HScSe [P-6m2, No. 187] by DFT-HSE06 -> calculated energy band gap 1.48 eV
CdTe₄Zn₃ [I-42m, No. 121] by DD-r2SCANH with spin-orbit coupling -> calculated energy band gap 1.96 eV
In₂Li₂NbRh₂Ta [R3m, No. 160] by DD-r2SCANH with spin-orbit coupling -> calculated energy band gap 1.10 eV
Cu₂LiSe₄V [P-42m, No. 111], start: r²SCAN by GW (G0W0@r2SCAN) -> calculated energy band gap 1.52 eV